DFT results

r²SCAN gives Tl substituting for In in MgIn2Ga2 in P4/mbm (1 in 12) an energy of substitution of 0.23 eV.
HSE06 predicts that a S dopant on a N site (S_N) in CaLa2SnN (calcium lanthanum tin nitride) in P2/m (site fraction 1/6) has an energy of substitution of -0.43 eV.
HSE06 predicts that a Bi dopant on a S site (Bi_S) in Sr2Fe3O3S2 in Pbam (site fraction 1/8) has an energy of substitution of 4.12 eV.
r²SCAN-L predicts that a La dopant on a vanadium site (La_V) in rutile VO2 (site fraction 1/8) (remark: doubtful: it includes the strain energy of another functional's geometry) has an energy of substitution of -0.73 eV.
r²SCAN predicts that a Ge dopant on an Al site (Ge_Al) in intermetallic ScFe2Al4 in I4/mmm (site fraction 1/16) has an energy of substitution of 0.23 eV.
vdW-DF3-opt1 gives a Sc dopant on a Cu site (Sc_Cu) in L10 AuCu (site fraction 1/16) (remark: doubtful: it includes the strain energy of another functional's geometry) an energy of substitution of -1.78 eV.
HSE06 predicts that a Nb dopant on a Zr site (Nb_Zr) (site 2 of 2) in Zr3Ni4Bi2Sb2 (zirconium nickel bismuth antimonide) in Fmm2 (site fraction 1/9) (remark: doubtful: it includes the strain energy of another functional's geometry) has an energy of substitution of 1.79 eV.
r²SCAN predicts that a Ta dopant on a Zr site (Ta_Zr) in CrB-type ZrAl in Cmcm (site fraction 1/12) has an energy of substitution of 0.67 eV.
PBEsol gives S substituting for Br (2-fold site) in Ag2PbBr4 in C2/m (1 in 16) an energy of substitution of 1.43 eV.
r²SCAN+SOC gives a Ga dopant on an In site (Ga_In) in intermetallic Hf3Fe2In3 in P31m (site fraction 1/9) (remark: doubtful: it includes the strain energy of another functional's geometry) an energy of substitution of -0.32 eV.
AM05 predicts that a Ge substitutional (Ge_Fe) in fcc Fe (site fraction 1/27) (remark: doubtful: it includes the strain energy of another functional's geometry) has an energy of substitution of -1.23 eV.
r²SCAN predicts that a W dopant on a Cr site (W_Cr) in Hf2CrSi2 (hafnium chromium silicide) in P4/mbm (site fraction 1/6) has an energy of substitution of -0.57 eV.
SevenNet-l3i5 (machine-learned potential) gives a Pt dopant on a Pd site (Pt_Pd) in intermetallic La2Ir3PdAl4 in P-4m2 (site fraction 1/4) an energy of substitution of -0.57 eV.
r²SCAN+SOC gives a Ge dopant on an Al site (Ge_Al) in MoSi2-type Au2Al (site fraction 1/16) an energy of substitution of 1.67 eV.
PBEsol predicts that Cu substituting for Zn in orthorhombic ZnGeN2 in Pna21 (1 in 8) has an energy of substitution of 2.29 eV.
r²SCAN+rVV10 predicts that Ag substituting for Cd (site 2 of 6) in Cd3ZnS3Te in P1 (1 in 12) (remark: doubtful: it includes the strain energy of another functional's geometry) has an energy of substitution of 1.43 eV.